First-principles data

AlN(0001), with three F for every four top Al atoms, Br atom (bonded to H, and to Al of the surface; donating an H bond to F) of intact adsorbed HBr, coverage 1.00 per nm² / r2SCAN+rVV10 (remark: the slab has an unscreened polarization field; at best metastable, as a reacted form is lower; a bond of the surface opens) / r(Br-H): 1.50 Å / bromine–aluminum bond distance to the surface: 2.46 Å / length of the hydrogen bond donated to fluorine, measured between H and the acceptor: 1.54 Å / vertical offset Δz from the highest non-H atom of the pre-adsorption surface: 0.7 Å